Calculated properties

| compound | space group | system | functional | remark | formation energy [eV] |
|---|---|---|---|---|---|
| Li$_2$HgSiSe$_4$ | I-42m | neutral Li vacancy (V$_\text{Li}$), 32-atom supercell, elemental reference states | TM | doubtful: it includes the strain energy of another functional's geometry | 3.1 |
| Cs$_4$Au$_2$AsBi | Amm2 | neutral Li in an interstitial position (Li$_\text{i}$), 32-atom supercell, elemental reference states | r²SCAN+D3(BJ) | doubtful | 1.1 |
| V$_2$TaNb$_2$C$_5$ | C2/m | neutral H in an interstitial position (H$_\text{i}$), 30-atom supercell, elemental reference states | r2SCAN meta-GGA | - | 1.6 |
| Hf$_2$SnSb$_3$ | P-4m2 | neutral Sb vacancy (V$_\text{Sb}$) (5-fold site), 24-atom supercell, elemental reference states | SevenNet-0 (machine-learned potential) | - | 2.1 |
| Cd6S2Se3Te | P3m1 | neutral Se interstitial, 48-atom cell, from the pure elements | MS-PBEl | doubtful: it includes the strain energy of another functional's geometry | 1.7 |
| Zn$_8$SSe$_7$ | P3m1 | neutral Se vacancy (V$_\text{Se}$) (site 5 of 7), 48-atom supercell, elemental reference states | HSE06 hybrid DFT | doubtful: it includes the strain energy of another functional's geometry | 3.8 |
| Pd$_3$Cu$_3$Sn$_2$ | Pmm2 | neutral Pd vacancy (V$_\text{Pd}$) (site 2 of 2), 32-atom supercell, elemental reference states | r2SCAN meta-GGA | - | 1.0 |
| YSc2O4 | Cmcm | neutral O interstitial, 42-atom cell, from the pure elements | DFT (PBEsol) | - | -2.8 |
| Y$_3$RuGa$_3$Ge$_2$ | P31m | neutral Y vacancy (V$_\text{Y}$), 27-atom supercell, elemental reference states | PET-OMAD-S (machine-learned potential) | - | 3.5 |
| Sr$_2$AuZn$_4$Al$_3$ | P-4m2 | neutral Al vacancy (V$_\text{Al}$) (4-fold site), 40-atom supercell, elemental reference states | SG4 | - | 1.3 |
| PtSe$_2$Br$_2$ | - | neutral Br vacancy (V$_\text{Br}$) in a sheet, 20-atom supercell, elemental reference states | MACE-MPA-0+D3(BJ) (machine-learned potential) | - | 1.4 |
| GaAl$_3$N$_2$As$_2$ | Pm | neutral N vacancy (V$_\text{N}$) (next to 4 Al), 32-atom supercell, elemental reference states | r²SCAN+SOC | doubtful: it includes the strain energy of another functional's geometry | 4.1 |
| Y$_2$LuAlO$_6$ | R-3 | neutral Y vacancy (V$_\text{Y}$), 30-atom supercell, elemental reference states | HSE06 hybrid DFT | doubtful: it includes the strain energy of another functional's geometry | 13.9 |
| Cd$_3$Zn$_4$O$_7$ | R3m | neutral Cd vacancy (V$_\text{Cd}$) (site 2 of 3), 42-atom supercell, elemental reference states | SevenNet-0 (machine-learned potential) | - | 4.5 |
| Sn$_8$Ge$_7$Si | P3m1 | neutral Si-on-Ge antisite defect (Si$_\text{Ge}$) (site 6 of 7), 48-atom supercell, elemental reference states | DFT-LDA | doubtful: it includes the strain energy of another functional's geometry | 0.3 |
| Ta$_2$Ru$_3$IrAl$_2$ | P4mm | neutral Ta vacancy (V$_\text{Ta}$) (8-fold site), 32-atom supercell, elemental reference states | SOGGA11 | doubtful: it includes the strain energy of another functional's geometry | 2.6 |
| In$_3$Ga$_3$As$_4$Sb$_2$ | Pm | neutral In vacancy (V$_\text{In}$) (site 3 of 3), 24-atom supercell, elemental reference states | BEEF-vdW | doubtful | 1.9 |
| Sc$_3$NbPd$_{12}$ | P4/mmm | neutral Pd vacancy (V$_\text{Pd}$) (site 3 of 5), 32-atom supercell, elemental reference states | r²SCAN+D3(BJ)-ATM | - | 2.1 |
| Hg$_3$Zn$_3$Se$_2$Te$_4$ | Cm | neutral Hg vacancy (V$_\text{Hg}$) (site 2 of 3), 36-atom supercell, elemental reference states | OFR2 | doubtful: it includes the strain energy of another functional's geometry | 1.2 |
| Ti2Pd2Au2InAl | P-4m2 | neutral In-on-Al antisite, 32-atom cell, from the pure elements | HSE06 hybrid DFT | doubtful: it includes the strain energy of another functional's geometry | 0.6 |
| Hf4ZnN2 | P21/m | neutral Zn vacancy, 28-atom cell, from the pure elements | MACE-MPA-0 (machine-learned potential) | - | 1.2 |
| NpAl$_2$ | Fd-3m | neutral Np-on-Al antisite defect (Np$_\text{Al}$), 24-atom simulation cell, Np-rich chemical potentials | DFT (PBEsol) | - | 1.3 |
| WPdNi$_6$ | P4/mmm | neutral Ni vacancy (V$_\text{Ni}$) (next to 8 Ni and 4 Pd), 32-atom supercell, elemental reference states | DFT (PBEsol) | - | 1.7 |
| Sc$_2$IrCu | P4/mmm | neutral Cu vacancy (V$_\text{Cu}$), 32-atom supercell, elemental reference states | DFT (PBEsol) | - | 0.8 |
| Sc$_3$PdO | Cmcm | neutral Sc vacancy (V$_\text{Sc}$) (14-fold site), 30-atom supercell, elemental reference states | r2SCAN meta-GGA | - | 2.4 |
| Cs$_5$AgO$_2$Te | P4/mmm | neutral O vacancy (V$_\text{O}$), 36-atom supercell, elemental reference states | DFT (PBEsol) | - | 3.4 |
| CaMg$_{14}$Zr | P4/mmm | neutral Mg vacancy (V$_\text{Mg}$) (site 1 of 5), 32-atom supercell, elemental reference states | DFT-LDA | doubtful: it includes the strain energy of another functional's geometry | 1.1 |
| BaFeRhAs$_2$ | I-4m2 | neutral Rh-on-As antisite defect (Rh$_\text{As}$), 25-atom supercell, elemental reference states | r2SCAN meta-GGA | doubtful: the cells may be in different spin or electronic states, so their differences needn't come from the stated change | 0.8 |
| In$_5$Sn | R32 | neutral In vacancy (V$_\text{In}$) (next to 9 In and 3 Sn), 24-atom simulation cell, Sn-rich chemical potentials | OFR2 | doubtful: it includes the strain energy of another functional's geometry | 0.3 |
| Nb$_3$Mo$_5$CN$_7$ | Pm | neutral Nb-on-Mo antisite defect (Nb$_\text{Mo}$) (site 1 of 5), 32-atom supercell, elemental reference states | r2SCAN meta-GGA | - | -1.5 |
| HfNi$_2$B$_2$ | I4/mmm | neutral Ni vacancy (V$_\text{Ni}$), 25-atom supercell, elemental reference states | HSE06 hybrid DFT | doubtful: it includes the strain energy of another functional's geometry | 2.5 |
| MoPd$_6$Zn | P4/mmm | neutral Zn-on-Pd antisite defect (Zn$_\text{Pd}$) (next to 4 Mo and 8 Pd), 32-atom supercell, elemental reference states | r²SCAN+SOC | doubtful: it includes the strain energy of another functional's geometry | -0.2 |